{"formula": "ScNbW4", "sg": "F-43m", "xc": "DFT-r2SCAN", "V_zz(Sc) [×10²¹ V/m²]": 0.00, "V_zz(Nb) [×10²¹ V/m²]": 0.00, "V_zz(W) [×10²¹ V/m²]": -14.2, "W quadrupolar asymmetry parameter η_Q": 0.00}
{"formula": "GePaSe3", "sg": "#26", "xc": "r2SCAN+rVV10", "m_e* [m0]": 2.90}